First-principles data

Task: estimate the HSE06 hybrid DFT result for LiTaWO6 in P-42_1m, tetragonal.
Answer: theoretical smallest direct gap 4.55 eV and theoretical fundamental gap including spin–orbit effects 4.30 eV